DFT results

When a surface Hf atom (bonded to 7 O, and to F of the adsorbate; 4.5 Å below the adsorbate-free surface's top heavy atom) beside reacted F2 (split into 2 × F (on Hf)) on HfO2 (amorphous, 6.7 surface F per nm²) (areal coverage of 0.84 per square nanometer) is calculated with HSE06 ΔSCF on r²SCAN+rVV10 geometries (remark: its lab check passed, but had no case like this; one small patch, and a learned potential made the glass; the surface is metastable, as it has a lower form; its calibration, in a metal, may not carry over; other products may be lower; less sure for a transition metal in a compound), the Hf 4f7/2 core-level binding energy (CLBE, from the surface's pre-adsorption vacuum level, aligned to one measured peak) is 22.07 eV.